DFT results

## Al4Cu5(110) slab (I4/mmm, No. 139), thickness t = 5.6 Å
DFT (r2SCAN) results
surface energy per unit area: 1.5 J/m2

## SrMg2Rh (Cmcm), (001) surface, 16.0 Å film
PET-OMAD-S (machine-learned potential) results
surface energy per unit area: 0.8 J/m2

## Ge5Si4C(11-20) slab (R3m, No. 160), thickness t = 5.7 Å
DFT (r2SCAN) results
surface energy per unit area: 0.9 J/m2

## RbDyO2 (R-3m), (11-20) surface, 3.5 Å film
PET-OMat-S (machine-learned potential) results
surface energy per unit area: 0.7 J/m2